Computed values

## Ge (Fd-3m), Li_i at the core of the undissociated screw dislocation, Burgers vector 1/2⟨110⟩, line along ⟨110⟩, core structure: glide set, reconstructed with a double period, one defect per 16.1 Å of line
HSE06 on r2SCAN geometries results
remark: the same calculation in r2SCAN missed its lab check in Si; the clean core has a lower form, which was corrected for; an electronic state is unsure
binding energy to the dislocation (positive if they attract, charge +1): 0.40 eV

## ZnTe (F-43m), Cl on Te's site at the Zn core of the 30° Shockley partial, Burgers vector 1/6⟨112⟩, line along ⟨110⟩, glide plane (111), core structure: glide set, unreconstructed, one defect per 17.3 Å of line
HSE06 on r2SCAN geometries results
remark: the same calculation in r2SCAN missed its lab check in Si; includes the potential of a charged line, which depends on the cell
binding energy to the dislocation (positive if they attract, Fermi level 0.5 eV above the valence band): -0.11 eV
binding energy to the dislocation (positive if they attract, Fermi level 1.39 eV above the valence band): 0.76 eV